When trigonal SnBi2K2S6 (P-31m) is calculated with MACE-MPA-0 (machine-learned potential), the θD^el is 188.0 K. When Nb3WS3Se4Te (Cm) is calculated with r²SCAN+D3(BJ), the W–neighbour distance averaged over the 6 closest atoms is 2.581 angstrom and the Nb–neighbour distance averaged over the 6 closest atoms is 2.550 angstrom. We ran DFT-PBE on a Li substitutional on Mg (site 1 of 2) in clinopyroxene MgGeO3 (C2/c) (12.5% Li-doped) and found that its total spin moment per cell is 1 μB and its largest atomic spin magnetic moment is 0.220 μB. We ran PET-OMat-S (machine-learned potential) on Ge3Si3C2 (P3m1) and found that its mean atomic volume is 15.7 Å³ per atom. We ran PET-OMat-S (machine-learned potential) on triclinic ordered PdAs1.5P0.5 (P1) and found that its compression modulus is 80 GPa. We ran PBE+D3(BJ) on monoclinic Te2GeO6 (P21/c) and found that its calculated largest energy gap near the Fermi level is 3.675 eV and its calculated energy gap between occupied and unoccupied states is 3.675 eV. When layered α-AlLiO2 (11-20) (film thickness 4.2 Å) is calculated with DFT-PBE (remark: doubtful: it includes the strain energy of another functional's geometry), the surface energy σ is 2.14 J/m^2. When tetragonal In3Ru (001) (P42/mnm) (film thickness 10.8 Å) is calculated with PET-OMAD-S (machine-learned potential), the surface energy σ is 1.41 J/m^2. We ran HSE06@PBE on Sb substituting for S in orthorhombic SiS2 (Ibam) (1 in 24) and found that its calculated energy gap between occupied and unoccupied states is 1.500 eV, its total spin moment per cell is 1 μB and its largest atomic spin magnetic moment is 0.287 μB. When a sheet of tetragonal ZnPbO2 (P4mm) (thickness of 2 layers) is calculated with DFT-r2SCAN, the hole effective mass mh* harmonically averaged over directions is 0.547 m_0. We ran optB88-vdW on a neutral Ni-site vacancy in fluorite-type NiSi2 (Si-rich limit, 24-atom supercell) (remark: doubtful: it includes the strain energy of another functional's geometry) and found that its energy of formation is 1.26 eV. When the (010) surface of GaAlAs2 (Cm) (10.1 Å film) is calculated with DFT-PBEsol, the electron affinity χ is 4.47 eV. When a Zn substitutional on Ga in rhombohedral AlGaLa2O6 (R-3) (1 out of 4) is calculated with DFT-PBE, the total spin moment per cell is 0.996 μB and the largest atomic spin magnetic moment is 0.079 μB. We ran r²SCAN+rVV10 on a sheet of Sc3SbTe6 and found that its calculated band-gap energy is 0.82 eV. When MnP-type WP (Pnma) is calculated with DFT-PBEsol, the DOS within ~0.2 eV of EF is 0.398 states/eV per atom. When hexagonal ordered Si0.5Ge0.5 (P63mc) is calculated with DFT-r2SCAN, the ΔHf is 0.02 eV atom⁻¹. We ran DFT-PBE on a S substitutional on N in orthorhombic Si2N2O (Cmc21) (1 out of 12) and found that its lattice parameter a is 9.192 angstrom, its b lattice parameter is 5.528 angstrom, its lattice constant c is 4.932 angstrom, its average nearest-neighbor distance at the 3-coordinate dopant site is 2.235 angstrom and its relative variation of the volume per atom is 2.740 %. When a sheet of rhombohedral GaInSSe (R3m) (layer count 1) is calculated with PBE+D3, the cleaving energy is 0.28 J/m^2. When hexagonal-diamond Ge (11-20) (4.1 Å layer with hydrogen surface passivation) is calculated with DFT-PBE, the ionization potential (IP) is 5.39 eV. We ran DFT-PBEsol on rhombohedral GaBNSb (11-20) (R3m) (film thickness 5.2 Å) and found that its surface energy σ is 0.62 J/m^2. When a Pb substitutional on Ga (site 3 of 3) in monoclinic Ga3ScMg2O8 (Cm) (1 out of 6) is calculated with DFT (LDA), the calculated largest energy gap near the Fermi level is 1.051 eV and the calculated energy gap between occupied and unoccupied states is 0.000 eV. We ran DFT-PBE on the (100) surface of orthorhombic ZnGeN2 (Pna21) (8.2 Å film) and found that its calculated band-gap energy is 1.20 eV. As measured, bulk ZnGeN2 (Pna21) has a band gap of 3.2 eV. When tetragonal ordered HgSe0.5S0.5 (P-4m2) is calculated with revPBE, the mean atomic volume is 29.9 Å³ per atom. We ran DFT-r2SCAN on a Se substitutional on Sb in hexagonal SnNaSb (P63mc) (1 out of 8) (remark: doubtful) and found that its total spin moment per cell is 0.111 μB and its largest atomic spin magnetic moment is 0.012 μB.